Calculated properties

[r²SCAN] monoclinic Zr-Ir-Zn compound Zr2Ir4Zn3 (space group C2/m): CIE L* = 78, CIELAB red-green coordinate a* = 0.00, yellowness (b*) = 3, metric chroma C*ab = 3
[r²SCAN] hexagonal La-Ag-Cd compound LaAgCd (space group P-6m2): average partial charge on lanthanum by Bader partitioning = 1.33 e, average partial charge on silver by Bader partitioning = -0.79 e, average partial charge on cadmium by Bader partitioning = -0.54 e
[r²SCAN+U] monoclinic thallium chromium oxide (TlCr3O8) (space group C2/m): Vzz(Tl) = -11.0 ×10²¹ V/m², quadrupole asymmetry parameter for thallium = 0.16
[r²SCAN+rVV10] orthorhombic Hf(SO4)2·4H2O (space group Fddd): first-order pressure coefficient of the electronic gap = 63.3 meV/GPa, calculated V(dE_g/dV) = -4.09 eV, calculated direct-gap volume deformation potential aV = -4.05 eV, K = 64.6 GPa